At the Meep, on r2SCAN level, GaZn2Ag8 (#12) shows an image contrast of the mask's dense lines of 95.5 % and a mask-induced best-focus difference between two pitches of 12.4 nm.
At the Meep, on r2SCAN level, MnPd2Ag (I4/mmm) shows an image contrast of the mask's dense lines of 94.9 % and a mask-induced best-focus difference between two pitches of 13.3 nm.